{"compound": "β-PbO", "space_group": "Pbcm", "method": "MGGAC", "remark": "doubtful", "orientationally averaged effective hole mass (harmonic average) [m0]": 2.304}
{"compound": "anticotunnite Li2O", "system": "[001] axis strained uniaxially by +0.75%", "method": "PBEsol+D3(BJ)", "remark": "doubtful", "orientationally averaged effective hole mass (harmonic average) [m0]": 1.496}
{"compound": "ordered Mg0.5Zn0.5O", "space_group": "P3m1, No. 156", "method": "LDA+U", "remark": "doubtful", "orientationally averaged effective hole mass (harmonic average) [m0]": 0.825}
{"compound": "Ga5Al3TeSe7", "space_group": "P3m1, No. 156", "system": "external pressure of 1.5 GPa", "method": "rev-vdW-DF2", "orientationally averaged effective hole mass (harmonic average) [m0]": 0.270}
{"compound": "ZnAl2Se4", "space_group": "R-3m", "method": "r2SCAN-L", "orientationally averaged effective hole mass (harmonic average) [m0]": 0.742}
{"compound": "BeHg3Te4", "space_group": "P-4m2, No. 115", "method": "EV93", "remark": "doubtful: the gap is so narrow that the bands may be inverted", "orientationally averaged effective hole mass (harmonic average) [m0]": 0.067}
{"compound": "CdSnCl6", "space_group": "R-3", "method": "MS0", "remark": "doubtful", "orientationally averaged effective hole mass (harmonic average) [m0]": 2.066}
{"compound": "CaTiF6", "space_group": "Fm-3m, No. 225", "method": "r2SCAN meta-GGA", "remark": "doubtful", "orientationally averaged effective hole mass (harmonic average) [m0]": 4.665}
{"compound": "RbYIn2Cl6", "space_group": "R3, No. 146", "method": "r2SCAN meta-GGA", "remark": "doubtful: it relaxed to a cell whose proportions differ from the given one's by over 8%", "orientationally averaged effective hole mass (harmonic average) [m0]": 7.413}
{"compound": "GaAl2Sb3", "space_group": "P3m1, No. 156", "method": "DFT (PBEsol)", "orientationally averaged effective hole mass (harmonic average) [m0]": 0.105}
{"compound": "Sr3Sb2O8", "space_group": "R-3m, No. 166", "method": "mBJ", "orientationally averaged effective hole mass (harmonic average) [m0]": 4.029}
{"compound": "n-decane (C10H22)", "system": "external pressure of 1.5 GPa", "method": "mBJ", "remark": "doubtful", "orientationally averaged effective hole mass (harmonic average) [m0]": 4.243}